We ran r²SCAN on an O atom (bonded to 2 In and 2 Zn; 3.20 Å from the defect) at interstitial H (charge -1; as a hydroxyl; nearest metals Zn at 2.5 Å, In at 2.6 Å, Zn at 2.6 Å, In at 3.0 Å and Zn at 3.0 Å) in a-InGaZnO4 at a low density of 4.75 g/cm³ (remark: not checked against measurements; a learned potential made the glass; it may ionize in a larger cell; metals trap two of the electrons, and in HSE06 such forms are almost never as stable as charge +1; without the cell's charged background, about 0.2 eV higher per unit of positive charge; with the core hole its sign may differ) and found that its initial-state O 1s binding-energy shift (relative to its element's mean in the defect-free film) is 0.24 eV and its initial-state O 1s binding-energy shift (relative to the same atom without the defect) is 0.40 eV. When a 4-atom Mo cluster on monolayer MoTe2 (lowest form found, unreacted with the surface) is calculated with rev-vdW-DF2 (remark: the same calculation in r2SCAN+rVV10 missed its lab check; an atom lies within the surface; includes the cost of raising sunken adatoms to the surface), the binding energy per atom against isolated adatoms (positive if bound) is -0.27 eV and the energy to detach one atom as an isolated adatom is 0.89 eV. When the ligand transfer F* + TiCl4 → Cl* + TiFCl3, which hands Cl to a top Hf atom (originally bonded to 5 F and 3 O; already with 1 Cl in place of as many F) on fluorinated monoclinic HfO2(-111), with 18.3 F per nm² (1.31 nm² cell) is calculated with r2SCAN+rVV10 (remark: this method missed its lab check on barriers; the ligand ends on another atom; the saddle may be that of another motion; the starting surface has a lower form; the surface is metastable, as it has a lower form), the overall barrier (largest rise from any state to a later one, desorption included) is 0.71 eV. We ran r2SCAN+rVV10 on the etch step CH3Cl(g) → CH3 (on 1 O) + Cl (on 1 Ti) (CH3Cl breaking its C-Cl bond) on clean (001) surface of anatase TiO2 (1.28 nm² cell) and found that its Bader charge of the reacting Ti atom at the transition state is 2.29 e, its Bader charge of the reacting O atom at the transition state is -1.08 e, its Bader charge of the reacting C atom at the transition state is 0.13 e and its Bader charge of the reacting Cl atom at the transition state is -0.50 e. We ran r²SCAN on Zn on N's site in TiN in Fm-3m and found that its Bader charge of Zn is -1.00 e, its magnetic moment of Zn is 0.0 μB, its relaxation volume is 11.2 Å³ and its shortest Zn-Ti distance is 2.30 Å. When the (30-32) twin boundary in WC-type TaN is calculated with RPBE (remark: not checked against measurements; a lower structure may exist; the cut leaves faces that lie above the crystal's plain ones), the work of separation is 3.70 J/m². We ran RPBE//r2SCAN+rVV10 on the removal of one surface atom as SH(g) on 1L-MoS2 after adsorption of 1.4 H/nm² (1.40 nm² cell) (remark: not checked against measurements; an upper bound) and found that its removal energy (at the easiest site found, with any ligands taken from the surface) is 1.97 eV. We ran ωB97M-V//r2SCAN+rVV10 on the etch step (*NH)(*O)2SiF + CH3F(g) → (*O)2SiF2···*NH(CH3) (CH3F adding across the Si-N back bond; NH in place of one of the site's O neighbours) on OH-terminated α-cristobalite SiO2(101) (4.9 single silanols/nm²) (1.63 nm² cell) (remark: r2SCAN+rVV10 missed its lab check on barriers) and found that its activation barrier (from the adsorbed state) is 2.73 eV, its transition-state energy (relative to the separated reactants) is 2.40 eV and its reverse barrier is 2.92 eV. We ran ωB97M-V//ωB97X-D3(BJ) on the gas-phase dissociation Mo(NtBu)2Me⁺ → Mo(NtBu)Me⁺ + NtBu (remark: not checked against measurements) and found that its dissociation energy at 0 K is 4.46 eV. When an O atom (bonded to Mo) of intact adsorbed MoO2Cl2 on clean (111) surface of copper (coverage 1.14 per nm²) is calculated with RPBE ΔSCF on r2SCAN+rVV10 geometries (remark: its lab check passed, but had no case like this; partly dissociated, with a bond stretched by over 18%; at best metastable, as a reacted form is lower), the core-level O 1s binding energy (from the Fermi level, calibrated to one measured line) is 529.86 eV. When the point defect Mg_Si in β-Si3N4 (with the pure elements as reservoirs) is calculated with r2SCAN with HSE06 band edges (remark: not checked against measurements), the formation energy with Fermi level in mid gap is 1.71 eV and the most stable charge with Fermi level in mid gap is -2 e. When the gas-phase dissociative ionization e⁻ + CuCl(NCMe) → CuCl + MeCN⁺ + 2 e⁻ (NCMe: acetonitrile) is calculated with r2SCAN-D4//ωB97X-D3(BJ) (remark: not checked against measurements), the thermochemical threshold energy at 0 K is 13.77 eV. We ran ωB97M-V//r2SCAN+rVV10 on the ligand transfer F* + BCl3 → Cl* + BFCl2, which hands Cl to a top Ga atom (originally bonded to 3 F and 2 O; already with 1 Cl in place of as many F) on fluorinated β-Ga2O3(010), with 11.6 F per nm² (1.37 nm² cell) (remark: not checked against measurements; the ligand ends on another atom; the surface is metastable, as it has a lower form) and found that its reaction energy (from the separated reactants to the separated products) is -0.99 eV. When the point defect Cd_Si in c-Si (charge -1, spin 1/2, about Cs symmetry, nucleus: Si with 4 Si at 2.34 to 2.36 Å, 6.12 Å from the atom with the most spin) is calculated with DD-PBE0 on HSE06 geometries (remark: sensitive to the k-mesh; the isotropic part lacks core polarization), the isotropic ²⁹Si hyperfine coupling a is -7.04 MHz and the axial ²⁹Si hyperfine coupling b (A∥ = a + 2b) is -2.88 MHz. When an O vacancy in amorphous In-Ga-Zn oxide (In:Ga:Zn = 1:4:1) (174-atom sample no. 6) is calculated with DD-PBE0 (remark: a learned potential made the glass; not checked against measurements), the transition level below conduction band (+2/0, between each charge's most stable site) is 0.74 eV. When diamond-structure Si (Fd-3m) in which Sb replaces 1.85% of the atoms (N_Sb = 9.2×10²⁰ cm⁻³) (periodic array of neutral dopants, at the undoped r2SCAN lattice, no spin-orbit coupling) is calculated with LAK on r2SCAN geometries (remark: the same calculation in HSE06 missed its lab check), the calculated change in the band gap (undoped host with as many electrons in jellium) is -0.005 eV, the optical effective mass (undoped host with as many electrons in jellium) is 0.379 m_e and the unscreened plasma energy (undoped host with as many electrons in jellium) is 1.83 eV.